First-principles data

Compound; Space group; Case; Theory; Result
Mg5SeS4; I4/m; -; r2SCAN+rVV10; "shear modulus G 56 GPa; modulus of elasticity in tension 136 GPa"
CuRhZr2; P21/m; (11-2)-oriented surface; r2SCAN+rVV10; work function 3.95 eV
A15 SnZr3; -; -; r²SCAN; "E_p,mid/E_p,max of the three principal plasma energies 1; solar absorptance of a flat surface 39 %; T_vis (daylight, 10 nm thick film) 28 %; plasmonic quality factor −ε_1/ε_2 at 633 nm 0.261; optical reflectance for 633 nm light 58 %; 633 nm reflectivity contrast between light polarizations 0 points"
NaS8Sn4; F-43m; -; r2SCAN+rVV10; "signed spin polarisation of the current (majority +, minority −) 0.00 %; r.m.s. velocity on the Fermi surface 4.81 10⁵ m/s; minimum plasma frequency over all directions 2.53 eV; resistivity–MFP product 37.1 10⁻¹⁶ Ω m²; ρλ figure of merit along the optimum axis 37.1 10⁻¹⁶ Ω m²; resistivity–mean free path product along the least favorable axis 37.1 10⁻¹⁶ Ω m²"